At the DFT (r2SCAN) level, a (001)-oriented surface of Ti5MnIr6 (No. 10) (19.8 Å slab) (remark: not the ground state) shows a work function Φ of 4.49 eV.
At the BEEF-vdW level, a (010)-oriented surface of Ba5Ca (No. 38) (8.5 Å slab) (remark: doubtful: the cells may differ in a second way, such as a distortion that only some of them made, so their differences needn't come from the stated change) shows a near-Fermi-level density of states (DOS, window half-width ≈ 0.2 eV) of 1.671 states/eV per atom.
At the DFT (r2SCAN) level, a neutral La interstitial in La2ZrPd9 (P4/mmm) (24-atom cell, from the pure elements) (remark: doubtful: two programs disagree under PBEsol) shows an E_form of 4.78 eV.
According to DFT-PBEsol, Hf3AuCu2Zn3 (No. 189) has a formation energy of -0.30 eV per atom.
At the HLE16 level, CuZnF5 (No. 15) (remark: not the ground state) shows a largest on-site spin moment of 0.895 μ_B.
At the DFT (LDA) level, a (100)-oriented surface of MgLaGa2Al (No. 119) (6.5 Å slab) (remark: doubtful: it includes the strain energy of another functional's geometry) shows a γ_surf of 1.29 J m⁻².
According to r2SCAN+rVV10, a (001)-oriented surface of Pd6NiIn5 (No. 71) (19.4 Å slab) has a work function Φ of 4.51 eV.
According to DFT (r2SCAN), YIn5O9 (Cm) has a formation energy of -2.13 eV per atom.
According to SOGGA11, a neutral V(Cu) center (site 9 of 10) in AgCu19 (No. 2) (calculated in a cell of 40 atoms) has a near-Fermi-level density of states (DOS, window half-width ≈ 0.4 eV) of 0.306 states/eV per atom.
According to DFT-PBEsol, the (100) surface of RhNi3 (I4/mmm) (5.3 Å film) has a γ_surf of 2.64 J m⁻².
According to PBEsol+SOC, a (100)-oriented surface of YCo2Ga2 (No. 139) (4.0 Å slab) has a near-Fermi-level density of states (DOS, window half-width ≈ 0.2 eV) of 1.015 states/eV per atom, a largest on-site spin moment of 0.733 μ_B and a maximum absolute local orbital moment of 0.048 μ_B.
At the DFT-PBEsol level, a (001)-oriented surface of PtPd6Au2 (No. 12) (15.8 Å slab) shows a γ_surf of 1.77 J m⁻².
At the DFT (r2SCAN) level, Pt substituting for Si in Nb3Si2 (P4/mbm) (1 in 12) shows a near-Fermi-level density of states (DOS, window half-width ≈ 0.4 eV) of 0.468 states/eV per atom.
According to DFT-PBEsol, a (100)-oriented surface of V8N (No. 136) (8.6 Å slab) has a calculated electronic band gap of 0.00 eV.
According to DFT (LDA), a (110) film of NbO (about 10 Å thick, with W for the outermost Nb) has a near-Fermi-level density of states (DOS, window half-width ≈ 0.2 eV) of 0.637 states/eV per atom.
At the BEEF-vdW level, the (100) surface of Rh2In5 (C2/m) (13.2 Å film) (remark: doubtful: it includes the strain energy of another functional's geometry) shows a γ_surf of 0.80 J m⁻².
According to sX-LDA, Nb2Rh2InSb (I-42d) has a calculated Eg^dir of 0.572 eV.
At the MACE-MPA-0 (machine-learned potential) level, SrMgZn (No. 129) (remark: without LO-TO splitting) shows a highest optical phonon frequency at Γ of 203 cm^-1.
At the DFT (r2SCAN) level, Zr4CuGa (No. 97) shows a calculated electronic band gap of 0.00 eV.
According to HISS, the (110) surface of Ti2Ru (Cmcm) (8.9 Å film) (remark: doubtful: it includes the strain energy of another functional's geometry) has a γ_surf of 2.88 J m⁻².
According to DFT (r2SCAN), a (110)-oriented surface of W4Mo5 (No. 139) (13.3 Å slab) has a mean nearest-neighbor separation of 2.683 Å, a distance between the top and bottom atomic planes of the slab of 11.01 Å and a separation of the closest pair of atoms of 2.657 Å.
According to revPBE0, a Cl(Te) center in stannite Cu2CdSiTe4 (substituted fraction x = 1/16) has a calculated widest gap in the density of states around EF of 1.543 eV, a calculated HOMO-LUMO gap of 1.543 eV, a M_tot per cell of 1 μ_B and a largest on-site spin moment of 0.331 μ_B.
According to PBEsol+D3(BJ), a neutral Ga-on-Sn antisite in Ga6AlSn (P4/mmm) (32-atom cell) has a near-Fermi-level density of states (DOS, window half-width ≈ 0.4 eV) of 0.481 states/eV per atom.
At the DFT (r2SCAN) level, W4Ta3Mo9 (Pm-3m) shows a V/N of 16.1 Å3/atom.
At the rVV10 level, a neutral V(Br) center in FeOBr (No. 13) (calculated in a cell of 24 atoms) (remark: doubtful) shows a M_tot per cell of 0.024 μ_B and a largest on-site spin moment of 3.438 μ_B.
According to r2SCAN+rVV10, a two-dimensional crystal of TiMoSe4 (No. 12) (2-layer-thick film) has a near-Fermi-level density of states (DOS, window half-width ≈ 0.2 eV) of 0.552 states/eV per atom.
According to vdW-DF-cx, a (100)-oriented surface of Ag2In3 (No. 127) (7.5 Å slab) (remark: doubtful: it includes the strain energy of another functional's geometry) has a γ_surf of 0.71 J m⁻².
At the DFT (LDA) level, a (100)-oriented surface of Cu3InSe4 (No. 121) (14.0 Å slab) shows a work function Φ of 5.11 eV.
According to DFT (r2SCAN), a neutral H interstitial in La2ZnGe (Fm-3m) (32-atom cell) has a near-Fermi-level density of states (DOS, window half-width ≈ 0.4 eV) of 0.632 states/eV per atom.
According to r2SCAN+rVV10, an O(N) center in NbO-type MoN (substituted fraction x = 1/12) has a near-Fermi-level density of states (DOS, window half-width ≈ 0.4 eV) of 0.360 states/eV per atom.
At the DFT (r2SCAN) level, La2Ru2Al (No. 15) shows a Debye temperature from elastic wave velocities of 237.3 K.
At the r2SCAN+rVV10 level, a neutral V(Se) center in NbW3S6Se2 (No. 187) (supercell size: 36 atoms, reference: pure elements) shows an E_form of 2.17 eV.